TiFe4Pt (F-43m); r²SCAN; unscreened Drude plasma energy 3.00 eV; ħω of the lowest plasmon 19.24 eV; plasmonic quality factor −ε1/ε2 at 633 nm 0.12; absorptance averaged over the solar spectrum in the opaque limit 38 %; luminous transmittance of a 10 nm thick film 18 %; interband ε2 averaged over 800–2500 nm 53
AuSb3 (Cmmm); r2SCAN+rVV10; unscreened Drude plasma energy 8.98 eV; unscreened plasma energy (minimum over polarisation directions) 8.36 eV; ħω of the lowest plasmon 15.80 eV; plasmonic quality factor −ε1/ε2 at 633 nm 2.5; absorptance averaged over the solar spectrum in the opaque limit 11 %; luminous transmittance of a 10 nm thick film 16 %
Ba2Pd7 (R-3m); r²SCAN; unscreened Drude plasma energy 2.57 eV; unscreened plasma energy (minimum over polarisation directions) 2.27 eV; ħω of the lowest plasmon 8.49 eV; plasmonic quality factor −ε1/ε2 at 633 nm 0.01; absorptance averaged over the solar spectrum in the opaque limit 45 %; luminous transmittance of a 10 nm thick film 25 %
MgPdPt (Pm); r²SCAN; unscreened Drude plasma energy 5.54 eV; unscreened plasma energy (minimum over polarisation directions) 4.52 eV; plasmonic quality factor −ε1/ε2 at 633 nm 0.67; absorptance averaged over the solar spectrum in the opaque limit 33 %; luminous transmittance of a 10 nm thick film 29 %; hyperbolic window width 0.00 eV
Pt2AuZn7 (P3m1); r²SCAN; unscreened Drude plasma energy 6.86 eV; unscreened plasma energy (minimum over polarisation directions) 5.84 eV; ħω of the lowest plasmon 12.77 eV; plasmonic quality factor −ε1/ε2 at 633 nm 2.2; absorptance averaged over the solar spectrum in the opaque limit 20 %; luminous transmittance of a 10 nm thick film 36 %
Ca2YScTe4 (P2/m); r2SCAN+rVV10; unscreened Drude plasma energy 3.64 eV; unscreened plasma energy (minimum over polarisation directions) 2.91 eV; ħω of the lowest plasmon 15.43 eV; absorptance averaged over the solar spectrum in the opaque limit 66 %; luminous transmittance of a 10 nm thick film 81 %; hyperbolic window width 0.12 eV
EuAcS2 (P4/mmm); r2SCAN+rVV10; unscreened Drude plasma energy 3.94 eV; ħω of the lowest plasmon 2.19 eV; extent of the optically clear region above the plasmon energy 0.00 eV; plasmonic quality factor −ε1/ε2 at 633 nm 0.97; absorptance averaged over the solar spectrum in the opaque limit 49 %; luminous transmittance of a 10 nm thick film 86 %
MnPt2Zn (I4/mmm); r²SCAN; unscreened Drude plasma energy 3.90 eV; unscreened plasma energy (minimum over polarisation directions) 3.46 eV; absorptance averaged over the solar spectrum in the opaque limit 39 %; luminous transmittance of a 10 nm thick film 15 %; hyperbolic window width 0.00 eV; interband ε2 averaged over 800–2500 nm 37
EuZnSi (P63/mmc); r²SCAN; unscreened Drude plasma energy 2.35 eV; unscreened plasma energy (minimum over polarisation directions) 1.85 eV; ħω of the lowest plasmon 13.06 eV; absorptance averaged over the solar spectrum in the opaque limit 56 %; luminous transmittance of a 10 nm thick film 33 %; hyperbolic window width 0.00 eV
Fe5Zn2Al (I4/mmm); r²SCAN; unscreened Drude plasma energy 4.71 eV; ħω of the lowest plasmon 17.14 eV; plasmonic quality factor −ε1/ε2 at 633 nm 0.34; absorptance averaged over the solar spectrum in the opaque limit 35 %; luminous transmittance of a 10 nm thick film 25 %; hyperbolic window width 0.00 eV
Sc2Ni4Zn3 (Cmce); r²SCAN; unscreened Drude plasma energy 2.99 eV; unscreened plasma energy (minimum over polarisation directions) 2.15 eV; ħω of the lowest plasmon 13.22 eV; plasmonic quality factor −ε1/ε2 at 633 nm 0.38; absorptance averaged over the solar spectrum in the opaque limit 35 %; luminous transmittance of a 10 nm thick film 24 %
Zr3NbSb (C2/m); r²SCAN; unscreened Drude plasma energy 2.57 eV; unscreened plasma energy (minimum over polarisation directions) 2.03 eV; ħω of the lowest plasmon 17.77 eV; absorptance averaged over the solar spectrum in the opaque limit 41 %; luminous transmittance of a 10 nm thick film 17 %; hyperbolic window width 0.00 eV
SrInAl (C2/m); r²SCAN; unscreened Drude plasma energy 2.68 eV; unscreened plasma energy (minimum over polarisation directions) 2.07 eV; ħω of the lowest plasmon 11.44 eV; absorptance averaged over the solar spectrum in the opaque limit 42 %; luminous transmittance of a 10 nm thick film 14 %; hyperbolic window width 0.00 eV
Y3Pt3Ga8 (C2/m); r²SCAN; unscreened Drude plasma energy 3.35 eV; unscreened plasma energy (minimum over polarisation directions) 2.39 eV; ħω of the lowest plasmon 14.67 eV; plasmonic quality factor −ε1/ε2 at 633 nm 0.06; absorptance averaged over the solar spectrum in the opaque limit 40 %; luminous transmittance of a 10 nm thick film 20 %
Sr2InGa (P4/mmm); r²SCAN; unscreened Drude plasma energy 1.90 eV; ħω of the lowest plasmon 10.25 eV; plasmonic quality factor −ε1/ε2 at 633 nm 0.69; absorptance averaged over the solar spectrum in the opaque limit 33 %; luminous transmittance of a 10 nm thick film 35 %; hyperbolic window width 0.00 eV
Hf3Rh2Zn3 (P-62m); r²SCAN; unscreened Drude plasma energy 3.72 eV; unscreened plasma energy (minimum over polarisation directions) 3.16 eV; ħω of the lowest plasmon 15.00 eV; plasmonic quality factor −ε1/ε2 at 633 nm 0.40; absorptance averaged over the solar spectrum in the opaque limit 37 %; luminous transmittance of a 10 nm thick film 28 %